Computed values

Task: estimate the r2SCAN ΔSCF on r2SCAN+rVV10 geometries result for a surface Si atom (bonded to 3 Si, and to C of the adsorbate; 1.9 Å below the adsorbate-free surface's top heavy atom) beside reacted AlMe2Cl (split into CH3AlCl2 (with Cl from the slab, with no bond to the surface) and CH3 (on Si)) on Si(100)-(2×1) with the dangling bond of every dimer atom saturated by one Cl (coverage = 0.85/nm2) (remark: its lab check passed, but had no case like this; other products may be lower).
Answer: core-level Si 2p3/2 binding energy (from the vacuum level of the adsorbate-free surface, calibrated to one measured line) 105.15 eV, core-level Si 2p3/2 binding-energy shift (relative to the substrate's own line) 0.22 eV, initial-state part of the Si 2p3/2 shift (relative to the substrate's own line) 0.01 eV and final-state (screening) part of the Si 2p3/2 shift (relative to the substrate's own line) 0.21 eV

Task: estimate the r2SCAN ΔSCF on r2SCAN+rVV10 geometries result for a surface Si atom (bonded to O and 2 C, and to O of the adsorbate; 1.3 Å below the adsorbate-free surface's top heavy atom) beside reacted HCOOH (turned into C2H5O2 (with CH3 from the slab, on Si)) on α-cristobalite SiO2(101) surface with 2.4 OSi(CH3)3 and 2.4 OH groups per nm² (coverage = 0.61/nm2) (remark: its lab check passed, but had no case like this; one of several forms of this termination; other products may be lower).
Answer: core-level Si 2p3/2 binding energy (from the vacuum level of the adsorbate-free surface, calibrated to one measured line) 106.55 eV, core-level Si 2p3/2 binding-energy shift (relative to the substrate's own line) -1.29 eV, initial-state part of the Si 2p3/2 shift (relative to the substrate's own line) -1.13 eV and final-state (screening) part of the Si 2p3/2 shift (relative to the substrate's own line) -0.16 eV